Computed values

With r2SCAN+rVV10, we obtain for bis(ethylcyclopentadienyl)ruthenium adsorbed on a full inhibitor layer of acetic acid (bound by AcOH + OH* → C2H3O2* + H2O; 0.7 per nm²) on methylated amorphous SiO2 with 2.8 × 10¹⁴ Si-CH3/cm² and 1.4 × 10¹⁴ OH/cm² (SiOCH model) (surface cell area 1.45 nm²) (remark: one patch of a glass that a learned potential made; the slab may have a lower form) a closest H···O contact, H of the molecule to O of the surface of 2.48 angstrom, a height of the precursor Ru atom above the topmost heavy atom of the undisturbed layer of 1.3 angstrom and a total Bader charge of the adsorbed molecule of 0.02 e.